Calculated properties

Calculations on the reaction Si-O + H2O → Si-OH + H-O of one molecule with one Si-O bond in a-Si4O5N2 (at one 1.67 Å bond picked for a low product, with the attacked Si bonded to 3 O and 1 N, and the leaving O to 2 Si at an angle of 91° to the bond, in the product) with r2SCAN+rVV10 (remark: a learned potential made the glass) yield a Si···O separation of the attacked centre and the leaving atom of 3.09 Å, a r(Si_attacked–O_molecule) of 1.64 Å, a r(O_mol···H_transferred) of 3.36 Å and an O(leaving)–H(transferred) distance of 0.98 Å.

With ωB97M-V//ωB97X-D3(BJ), we obtain for the fragmentation of gaseous TaCl4I⁺ to TaCl3I⁺ and a neutral Cl atom (remark: not checked against measurements) a dissociation energy at 0 K of 1.49 eV.

Calculations on the gas-phase reaction BMe2(iBu) → BHMe2 + Me2C=CH2 with PBE0-D3(BJ) (remark: not checked against measurements) yield a 298 K reaction enthalpy of 126.8 kJ/mol and a reaction entropy at a temperature of 298 K and a pressure of 1 bar of 170 J/(mol K).

With rev-vdW-DF2, we obtain for the dissociation of adsorbed CNC(CH3)NC into adsorbed CNC(CH2)NC and H on the Co/Si-terminated CoSi(100) surface (remark: not checked against measurements) an energy change of the surface reaction, each species adsorbed on its own of 0.23 eV.

With DFT-r2SCAN, we obtain for Cu diffusion by exchange with a vacancy in hafnium metal (Hf) [P6_3/mmc] (Hf-site substitutional–vacancy pair, vacancy also on the Hf site) a m_Cu, lowest-energy state of 0.01 Bohr magnetons, a relaxation volume in the lowest-energy state of -18.5 Å^3 and a minimum Cu-Hf distance in the ground state of 3.00 Å.

With r2SCAN ΔSCF, we obtain for a Zn atom (with a share of the trapped electrons; neighbours O at 1.91 and 1.93 Å; nearest metal In at 2.61 Å; 1.48 Å from the defect) at an O vacancy holding one H (charge -1; as H on metal; the missing O was bonded to 2 In and 1 Ga; nearest metals Zn at 1.5 Å, In at 1.9 Å, Zn at 2.1 Å, Zn at 2.6 Å and Ga at 3.0 Å) in amorphous phase of InGaZnO4 (270 K/ps quench) (remark: not checked against measurements; a learned potential made the glass; metals trap two of the electrons, and in HSE06 such forms are almost never as stable as charge +1; includes a lasting rearrangement of the glass; without the cell's charged background, about 0.2 eV higher per unit of positive charge) a XPS chemical shift ΔEb of the Zn 2p level relative to its mean in the defect-free film of 0.42 eV.

Calculations on MoCl5 adsorbed on a full inhibitor layer of 3-hexyne (bound by hexyne + H* → C6H11*; 2.7 per nm²), less one molecule per cell, on amorphous MoO3 with 4.1 OH per nm² (a model of molybdenum's native oxide) (1.46 nm² cell) with r2SCAN+rVV10 (remark: not checked against measurements; one patch of a glass that a learned potential made) yield an adsorption energy for molecular (undissociated) adsorption, negative if favourable of -0.91 eV.

With DFT-r2SCAN, we obtain for Mg on Si's site next to P on Si's site in β-Si3N4 [P63/m] (charge -1, C1 symmetry, local vibrational mode: the highest of 4 found about its light atoms, mostly of atoms other than the defect's P) (remark: further local modes may be missing) a modal KE fraction (N neighbour, 1.57 Å from defect P) of 0.42, a fraction of the mode's kinetic energy on a nearby N atom of 0.27 and a fraction of the mode's kinetic energy localized on the defect's P atom of 0.09.

Calculations on the aqueous reaction CH3C(O)OOH + GeF3(SiH3) → CH3COOH + GeF3(OSiH3) (undissociated molecules at 1 mol/L in pure water, no explicit solvent) with LC-ωPBE-D3(BJ)/SMD//B3LYP-D4 (remark: checked against only a few measurements) yield a ΔG of reaction (25 °C) of -404.1 kJ/mol.

Calculations on NCO* on Cu(111) with rev-vdW-DF2 (remark: this method missed its lab check) yield a formation energy relative to NH3(g), CH4(g), H2O(g) and H2(g) of 2.19 eV.

With transition-state theory on rev-vdW-DF2//r2SCAN+rVV10, we obtain for H2O adsorbed on a full inhibitor layer of 1,2,4-triazole (bound by triazole + OH* → C2H2N3* + H2O; 3.4 per nm²) on amorphous SiO2 surface bearing 4.1 OH groups per nm² (1.45 nm² periodic slab, gas held at 10 Pa) (remark: r2SCAN+rVV10 missed its lab check on layers' densities and losses; one patch of a glass that a learned potential made; the slab has a lower form) a base-10 logarithm of the equilibrium fractional coverage of the intact adsorbate at 250 °C, without reactions of -7.3.

Calculations on wurtzite-structure GaN with 8.33% of its cation sites occupied by Y (film orientation (0001), +2% biaxial strain, single quasi-random Ga44Y4N48 supercell, mono-domain) with DFT-PBEsol (remark: not checked against measurements) yield a piezoelectric coefficient e33 of 1.41 C m⁻², a piezoelectric coefficient e31 of -0.32 C m⁻², a piezoelectric coefficient e15 of -0.19 C m⁻² and an effective e31 of a clamped film of -0.79 C m⁻².

With DFT-PBEsol, we obtain for the Mo_{Al} defect in B2 nickel monoaluminide [Pm-3m] (remark: not checked against measurements) a diagonal component of the isotropic elastic dipole tensor, P11 = P22 = P33 (positive for lattice expansion) of 4.6 eV.

Calculations on dissociation of adsorbed CH3O into CH3* and O* on Si-terminated NbSi2(10-12) with rev-vdW-DF2 (remark: a structure isn't fully relaxed; the surface itself rearranges) yield a C–O distance in the transition state, breaking bond of 2.10 Å, a rigid-slab imaginary frequency at the first-order saddle point, given as a positive number of 419 cm⁻¹, a net charge on the adsorbate at the saddle point (Bader partitioning) of -1.17 e and a ΔZPE‡ (forward) of -0.14 eV.

Calculations on the etch step (*Si)GeH2(OH) → *SiH + GeH(OH)(g) (GeH(OH) leaving) on Si(111):H (1 H per top Si) (in-plane cell area of 1.15 nm²) with r2SCAN+rVV10 yield a new Si-H bond length in the product of 1.50 Å.

Calculations on interstitial H near the a-HfO2/a-Al2O3 interface (0.3 Å deep in the amorphous Al2O3 measured from interface #2, number of bonds: 1 to O for charge +1 e, 2 to Hf for charge -1 e) with DFT-HSE06 (remark: one site in one model; not converged with the cell's size; its depth differs with its charge; this method missed its lab check; includes rebonding) yield a mass-weighted structural difference between the equilibrium geometries in charge states +1 and -1 of 15.5 amu^½ Å.

Calculations on boron atoms inserted at random interstitial positions in elemental ruthenium (Ru) [P6_3/mmc] (6.2 defects per 100 lattice sites) with DFT-PBEsol yield a root-mean-square displacement of atoms from their ideal lattice positions of 0.10 Å, a largest principal strain against the perfect crystal at equal volume (in any cell, uncertain by up to 2 points) of 0.2 % and an average CN (interstitial–Ru) of 6.

Calculations on the V_{O}-Ti_{Hf} complex in monoclinic hafnium(IV) oxide [P2_1/c] (charge -1, spin 1/2, on the O site with 3 Hf at a mean 2.08 Å, about C1 symmetry, nucleus: O with 2 Hf at 2.02 to 2.09 Å and 1 Ti at 2.04 Å, 2.04 Å from the atom with the most spin) with DD-PBE0 on HSE06 geometries yield an isotropic hyperfine parameter a for ¹⁷O of 6.12 MHz, a uniaxial hyperfine constant b of the oxygen-17 nucleus (A∥ = a + 2b) of -1.48 MHz and a spin density integrated over the atom's Voronoi cell of 0.013 electrons.

Calculations on Cp adsorbed on Mo(110) precovered with 11.4 O per nm² (A = 1.75 nm²) with r2SCAN+rVV10//rev-vdW-DF2 (remark: the same calculation in rev-vdW-DF2 missed its lab check on clean surfaces; the layer has a lower arrangement that the search missed) yield an E_form using CH4 gas and H2 gas as references of 4.92 eV.

With r2SCAN + T-matrix, we obtain for the Ta_{Si} defect in zinc-blende Ge0.5Si0.5 (ordered structure, charge state +1, off-center Ta resembling an interstitial–vacancy pair) (remark: not checked against measurements; the real, disordered material conducts heat much less well) a phonon-scattering resonance frequency f_res of 1.9 THz.

With PBE0-D3(BJ)//ωB97X-D3(BJ), we obtain for the AlHBr + Br⁻ channel of DEA to gaseous AlHBr2 (remark: not checked against measurements) a thermochemical onset at 0 K of 0.95 eV.

Calculations on Rh/Rh(111), single adatom at an A-type step with alternating Rh and Bi edge atoms with transition-state theory on RPBE with PBEsol's prefactor (remark: the same calculation in r2SCAN+rVV10 missed its lab check on barriers; the adatom is metastable, as it's lower once it enters or rearranges the surface; the added element's arrangement is assumed) yield a per-path rate constant for interlayer hopping down the step at 25 °C of 7.7e-06 s⁻¹, a per-path rate constant for interlayer hopping down the step at 100 °C of 0.024 s⁻¹, a per-path rate constant for interlayer hopping down the step at 250 °C of 230 s⁻¹ and a per-path rate constant for interlayer hopping down the step at 400 °C of 37000 s⁻¹.

With PBEsol on r2SCAN+rVV10 geometries, we obtain for an isolated slab of 10 cation layers cleaved from bulk rutile TiO2 (P42/mnm) along the (001) plane (2×2 cell, with 2 × (O replaced by 2 F) on each face per 84 Å² cell) (remark: not checked against measurements; these methods wrongly put other TiO2 phases below rutile) an energy relative to the bulk rutile (P42/mnm) phase and free HF and H2O at 0 K of 137.5 meV per cation.

With LC-ωPBE-D3(BJ)/SMD//B3LYP-D4 with no outer waters, we obtain for the aqueous equilibrium [Zr(OH)4(H2O)2] + C2H4O2 ⇌ [Zr(C2H3O2)(OH)3(H2O)2] + H2O (ligand, in any protonation state: acetate) (remark: not checked against measurements, and ωB97M-V/SMD's mean absolute error on binding constants is 8.1 log units) a log Keq at 25 °C of 5.2.

With r2SCAN-D4//ωB97X-D3(BJ), we obtain for the gas-phase dissociative ionization e⁻ + SiH2(OMe2) → SiH(OMe2)⁺ + H + 2 e⁻ (remark: not checked against measurements) a thermochemical onset at 0 K of 9.30 eV.

Calculations on the F dopant at the O site of amorphous In-Zn-O with cation ratio In:Zn = 1:5 (substituting for O that had Zn neighbors at 1.90, 1.91 and 1.92 Å and one In at 2.30 Å, Fermi energy at the conduction band edge, with respect to ½F2 and ½O2) with DFT-r2SCAN (remark: a learned potential made the glass; not checked against measurements; one site in one model; may include the glass's own relaxation; the ion has left its site, so it's more like an interstitial near a neutral vacancy; in a larger cell the conduction band may take its electrons) yield a formation energy at charge -1 of 0.47 eV.

With transition-state theory on HSE06-D3(BJ)//r2SCAN+rVV10, we obtain for the reaction MeSO3H → O3SMe* + H* (by O-H scission; MeSO3H = methanesulfonic acid) on amorphous Al2O3 surface bearing 7.2 OH groups per nm² (1.11 nm² periodic slab, gas held at 10 Pa) (remark: r2SCAN+rVV10 missed its lab check on sticking probabilities; no saddle was found; one patch of a glass that a learned potential made; the product can fall back, so it assumes a further step that takes 1 s; the slab has a lower form) a lg(r_net / s⁻¹) per site, competing pathways excluded, T = 150 °C of 4.3, a lg(r_net / s⁻¹) per site, competing pathways excluded, T = 250 °C of 1.2, a lg(r_net / s⁻¹) per site, competing pathways excluded, T = 350 °C of -1.4 and a lg(r_net / s⁻¹) per site, competing pathways excluded, T = 450 °C of -3.2.

With ωB97X-D3(BJ), we obtain for gaseous TaEtCl4⁺ (doublet, cation of: tetrachloro(ethyl)tantalum) a centre-to-ligand Ta–C distance of 2.710 Å, a centre-to-ligand Ta–Cl distance of 2.226 Å, a smallest ∠(C–Ta–Cl) of 80 °, a widest C–Ta–Cl angle of 180 °, a narrowest Cl–Ta–Cl angle of 100 ° and a θ_max(Cl–Ta–Cl) of 118 °.

Calculations on the Ge_{N} defect in w-aluminium nitride (charge +2, spin 3/2, about C3v symmetry, nucleus: N with 4 Al at 1.84 to 1.91 Å, 3.17 Å from the atom with the most spin, mean of 6 alike) with DFT-HSE06 yield a net p-electron spin within the atom's projector augmented-wave sphere of 0.045 electrons.

With DFT-r2SCAN, we obtain for the Ta_{i} defect in cubic aluminum monophosphide a QTAIM charge of the Ta atom with the defect in the +3 charge state of 1.10 e, a QTAIM charge of the Ta atom with the defect in the +2 charge state of 0.79 e, a QTAIM charge of the Ta atom with the defect in the +1 charge state of 0.45 e and a QTAIM charge of the Ta atom with the defect in the 0 charge state of 0.16 e.

With r2SCAN+rVV10, we obtain for the short-circuited MoN(0001)/Pca2_1-ZrO2(111)/MoN(0001) heterostructure with each electrode terminated by its Mo plane (6 cation planes thick, NiAs-type MoN strained to fit the film, abrupt single-domain model, polarization counted from cubic fluorite, at the interface that the polarization points toward) (remark: not checked against measurements; the film became distorted at an interface) an areal density of contacts between oxygen in the film and molybdenum in the electrode of 17.5 per nm², a shortest contact distance between film O and electrode Mo atoms of 2.15 Å, an average O(film)–Mo(electrode) contact distance of 2.27 Å, an areal density of contacts between zirconium in the film and molybdenum in the electrode of 37.2 per nm², a shortest contact distance between film Zr and electrode Mo atoms of 2.79 Å and an average Zr(film)–Mo(electrode) contact distance of 3.37 Å.

Calculations on a Zn atom (bonded to 4 O; 3.99 Å from the defect) at an O vacancy (charge 0; the missing O was bonded to 1 Ga and 3 Zn; nearest metals Zn at 1.5 Å, Ga at 1.7 Å, Zn at 2.0 Å, Zn at 3.1 Å and Zn at 3.2 Å) in amorphous GaZnO_x (Ga/Zn = 1/2) with LAK on r2SCAN geometries (remark: such values missed their lab check; a learned potential made the glass) yield a ⁶⁷Zn quadrupole coupling C_Q (eQV_zz/h) of -33.1 MHz.